Simulation summary

| compound | case | method | work function [eV] |
|---|---|---|---|
| heazlewoodite (Ni$_{3}$S$_{2}$) | (0001) slab, 7.1 Å film | r2SCAN | 5.36 |